Computed values

compound; symmetry; system; functional; remark; single-band carrier concentration at 295 K from the absolute value of the mean RH [×10²² cm⁻³]; μH/λ at 295 K (mean free path λ in nm) [cm²/Vs]
HfGa; Pbcm, #57; DFT structure at the r2SCAN level, a axis longest and c shortest; HSE06 + Boltzmann transport with a constant mean free path; "the same calculation in r2SCAN missed its lab check; so anisotropic that a polycrystal's value can lie far from the mean"; 1.72; 1.17
Y2RhSi3; P63/mmc, #194; cell and coordinates from the r²SCAN meta-GGA; HSE06 + Boltzmann transport with a constant mean free path; the same calculation in r2SCAN missed its lab check; 0.722; 2.78
CaCu4In; F-43m, #216; cell and coordinates from the r²SCAN meta-GGA; LAK + Boltzmann transport with a constant mean free path; "the same calculation in r2SCAN missed its lab check; the mean Hall coefficient's sign depends on the scattering that is assumed"; 27.0; 0.193
Mo2RuB2; Pnnm; r2SCAN structure, axes c < a < b; HSE06 + Boltzmann transport with a constant mean free path; "the same calculation in r2SCAN missed its lab check; the mean Hall coefficient's sign depends on the scattering that is assumed; so anisotropic that a polycrystal's value can lie far from the mean"; 9.39; 0.540
La7Ir3; P63mc, #186; cell and coordinates from the r²SCAN meta-GGA; HSE06 + Boltzmann transport with a constant mean free path; the same calculation in r2SCAN missed its lab check; 0.796; 2.69
Pd5CdSe; P4/mmm, #123; cell and coordinates from the r²SCAN meta-GGA; r2SCAN + spin-orbit coupling + Boltzmann transport with a constant mean free path; the same calculation in r2SCAN missed its lab check; 8.43; 0.295
NiAs-type CuSn; P63/mmc, #194; cell and coordinates from the r²SCAN meta-GGA; r2SCAN + spin-orbit coupling + Boltzmann transport with a constant mean free path; the same calculation in r2SCAN missed its lab check; 10.3; 0.653
Ca2Pd2Cd; Immm; r2SCAN structure, axes a < b < c; HSE06 + Boltzmann transport with a constant mean free path; the same calculation in r2SCAN missed its lab check; 13.0; 0.345
BaZnPb; P63/mmc; r2SCAN structure; r2SCAN + spin-orbit coupling + Boltzmann transport with a constant mean free path; "the same calculation in r2SCAN missed its lab check; so anisotropic that a polycrystal's value can lie far from the mean"; 0.120; 4.36
Zr6CoAs2; P-62m, #189; cell and coordinates from the r²SCAN meta-GGA; r2SCAN + spin-orbit coupling + Boltzmann transport with a constant mean free path; "the same calculation in r2SCAN missed its lab check; so anisotropic that a polycrystal's value can lie far from the mean"; 2.39; 1.68
Ni2ZrSn; Fm-3m; r2SCAN structure; r2SCAN + spin-orbit coupling + Boltzmann transport with a constant mean free path; the same calculation in r2SCAN missed its lab check; 1.90; 2.39
NbSn2; Fddd, #70; r2SCAN-relaxed structure, a < b < c; LAK + Boltzmann transport with a constant mean free path; the same calculation in r2SCAN missed its lab check; 11.2; 0.269